DFT results

When Au substituting for Fe (site 1 of 4) in Nb3CrFe8 (Cm) (1 in 24) is calculated with GGA-PBEsol (remark: doubtful), the lattice constant a is 8.136 Å, the lattice constant b is 4.694 Å, the lattice constant c is 8.267 Å, the mean distance from the doped site to its 6 nearest neighbours is 2.471 Å and the change in volume per atom is 2.345 %. When Ta3TeI7 (P63mc) is calculated with r²SCAN+D3(BJ), the lattice constant a is 7.624 Å, the lattice constant c is 14.05 Å, the density is 7.317 g/cm³, the mean distance to the nearest neighbour is 2.806 Å and the mean spacing of the layers is 7.027 Å. We ran r²SCAN on a W substitutional on Ta in TaNbMoP3 (P3m1) (1 in 4) and found that its lattice constant a is 3.290 Å, its lattice constant c is 9.768 Å, its mean distance from the doped site to its 6 nearest neighbours is 2.492 Å and its change in volume per atom is -0.776 %. When Rh4Co (R-3m) is calculated with r²SCAN, the lattice constant a is 2.668 Å, the lattice constant c is 32.32 Å, the density is 11.76 g/cm³, the mean distance to the nearest neighbour is 2.611 Å and the shortest distance between two atoms is 2.574 Å. We ran r²SCAN on Ti2CoAu (P21/m) and found that its lattice constant a is 5.376 Å, its lattice constant b is 4.223 Å, its lattice constant c is 6.027 Å, its density is 9.626 g/cm³, its mean distance to the nearest neighbour is 2.443 Å and its mean distance from Ti to its 6 nearest neighbours is 2.643 Å. When C11b Ti2Pd is calculated with r²SCAN, the lattice constant a is 3.101 Å and the lattice constant c is 9.939 Å. As measured, Ti2Pd (I4/mmm) has a = 3.095 Å (MoSi2 type). When a Bi substitutional on Hf in HfSnS4 (Imma) (1 in 4) is calculated with r²SCAN, the lattice constant a is 7.421 Å, the lattice constant b is 7.347 Å, the lattice constant c is 10.59 Å, the mean distance from the doped site to its 6 nearest neighbours is 2.722 Å and the change in volume per atom is 2.421 %. We ran r²SCAN on an Ag substitutional on Cd (site 4 of 8) in Cd8S4SeTe3 (Cm) (6.25% Ag) and found that its lattice constant a is 16.23 Å, its lattice constant b is 4.278 Å, its lattice constant c is 15.11 Å, its mean distance from the doped site to its 4 nearest neighbours is 2.656 Å and its change in volume per atom is -0.883 %. When HfNb4N5 (I4/m) is calculated with r²SCAN, the lattice constant a is 7.095 Å, the lattice constant c is 4.368 Å, the density is 9.367 g/cm³, the mean distance to the nearest neighbour is 2.182 Å and the shortest distance between two atoms is 2.181 Å. We ran HSE06 on La2FeAlO6 (I4/m) (remark: not the ground state) and found that its lattice constant a is 5.430 Å, its lattice constant c is 7.759 Å, its density is 6.629 g/cm³, its mean distance to the nearest neighbour is 2.026 Å and its shortest distance between two atoms is 1.892 Å. When Ba2LaFeO6 (Fm-3m) is calculated with HSE06 (remark: not the ground state), the lattice constant a is 8.376 Å, the density is 6.390 g/cm³, the mean distance to the nearest neighbour is 2.133 Å and the mean distance from Ba to its 12 nearest neighbours is 2.970 Å. When a Ga substitutional on Pd in B2 PdAl (12.5% Ga) is calculated with r²SCAN, the lattice constant a is 3.063 Å, the mean distance from the doped site to its 8 nearest neighbours is 2.686 Å and the change in volume per atom is 1.133 %. When Hg3Zn2Te5 (Cm) is calculated with r²SCAN, the lattice constant a is 7.817 Å, the lattice constant b is 4.513 Å and the lattice constant c is 18.68 Å. When W2P3 (C2/m) is calculated with r²SCAN, the lattice constant a is 12.72 Å, the lattice constant b is 3.218 Å and the lattice constant c is 9.255 Å. When a Ga substitutional on Cd in CdBi2 (I4122) (1 in 8) is calculated with r²SCAN, the lattice constant a is 8.896 Å, the lattice constant c is 5.281 Å, the mean distance from the doped site to its 4 nearest neighbours is 2.905 Å and the change in volume per atom is -0.504 %. We ran r²SCAN on a two-dimensional crystal of VMn3Te8 and found that its lattice constant a is 7.621 Å and its height between the outermost atoms is 3.181 Å.